DFT results

- NbReSi in P-62m, (10-10) surface, 5.9 Å film: DFT-r2SCAN density of states within about 0.2 eV of the Fermi level 0.858 states/eV per atom
- WMoTe4 in Pm, sheet, 1 layer: DFT (LDA) density of states within about 0.2 eV of the Fermi level 0.202 states/eV per atom
- orthorhombic PtSi in Pnma: DFT-PBE density of states within about 0.2 eV of the Fermi level 0.222 states/eV per atom
- Mg in R-3m, (0001) surface, 20.8 Å film: DFT-PBEsol density of states within about 0.2 eV of the Fermi level 0.423 states/eV per atom
- orthorhombic W<sub>2</sub>C, (010) surface plane, t<sub>film</sub> = 12.1 Å: DFT-PBE density of states within about 0.2 eV of the Fermi level 0.536 states/eV per atom
- CoFe, slab model of the (110) surface, thickness of about 10 Å, with substitution of the outermost Fe by Ti: DFT-PBE density of states within about 0.2 eV of the Fermi level 0.788 states/eV per atom, spin polarisation near the Fermi level -11.12 %, largest spin moment on one atom 2.774 μB
- Ta<sub>2</sub>PdSe<sub>6</sub> in C2/m, #12, nanosheet, 2 layers thick: PBE+D3(BJ) density of states within about 0.2 eV of the Fermi level 0.155 states/eV per atom
- YB<sub>2</sub>C<sub>2</sub> in P4/mbm, #127, (101) surface plane, t<sub>film</sub> = 8.8 Å: DFT-PBE density of states within about 0.2 eV of the Fermi level 0.214 states/eV per atom
- MoGeSi in I4mm, #107: BLYP density of states within about 0.2 eV of the Fermi level 0.123 states/eV per atom
- LiFeP in P4/nmm, #129, (100) surface plane, t<sub>film</sub> = 5.5 Å: WC (remark: doubtful) density of states within about 0.2 eV of the Fermi level 0.907 states/eV per atom
- Cu<sub>2</sub>TlTe<sub>2</sub> in I4/mmm, #139, (101) surface plane, t<sub>film</sub> = 11.7 Å: DFT (LDA) density of states within about 0.2 eV of the Fermi level 0.439 states/eV per atom
- ordered PtGe<sub>0.5</sub>Si<sub>0.5</sub> in Pmma, #51, (100) surface plane, t<sub>film</sub> = 7.3 Å: DFT-r2SCAN density of states within about 0.2 eV of the Fermi level 0.241 states/eV per atom
- AuCuSn<sub>2</sub> in Imm2, #44, (010) surface plane, t<sub>film</sub> = 5.3 Å: DFT-PBE density of states within about 0.2 eV of the Fermi level 0.592 states/eV per atom
- YFe2Si2 in I4/mmm: revPBE density of states within about 0.2 eV of the Fermi level 0.925 states/eV per atom
- rock-salt ScSb in Fm-3m, #225: DFT (LDA) density of states within about 0.2 eV of the Fermi level 0.184 states/eV per atom, mean Fermi velocity 6.955 10⁵ m/s
- BaZrTe<sub>6</sub> in Amm2, #38, nanosheet, 1 layer thick: vdW-DF-C09 density of states within about 0.2 eV of the Fermi level 0.387 states/eV per atom
- AgCuAl in Imm2, #44: DFT (LDA) density of states within about 0.2 eV of the Fermi level 0.224 states/eV per atom, mean Fermi velocity 11.01 10⁵ m/s
- NiAgCu<sub>2</sub> in P2<sub>1</sub>/m, #11, (010) surface plane, t<sub>film</sub> = 5.3 Å: DFT-PBE (remark: doubtful) density of states within about 0.2 eV of the Fermi level 0.544 states/eV per atom
- rammelsbergite (NiAs2) in Pnnm, (100) surface, 4.7 Å film: DFT-PBEsol (remark: doubtful) density of states within about 0.2 eV of the Fermi level 0.568 states/eV per atom
- CoNiCu in I4mm, #107, (110) surface plane, t<sub>film</sub> = 5.3 Å: DFT-PBE density of states within about 0.2 eV of the Fermi level 1.217 states/eV per atom, spin polarisation near the Fermi level -72.92 %, largest spin moment on one atom 1.873 μB
- HfVSi4 in Amm2: DFT (LDA) density of states within about 0.2 eV of the Fermi level 0.617 states/eV per atom
- NbWMo in Fmm2, #42, (010) surface plane, t<sub>film</sub> = 4.5 Å: DFT-PBEsol density of states within about 0.2 eV of the Fermi level 1.072 states/eV per atom
- InGaNSb in R3m, #160, (11-20) surface plane, t<sub>film</sub> = 5.8 Å: DFT-PBE (remark: doubtful) density of states within about 0.2 eV of the Fermi level 0.135 states/eV per atom
- rock-salt ZrN in Fm-3m, (110) surface, 11.4 Å film: WC density of states within about 0.2 eV of the Fermi level 0.422 states/eV per atom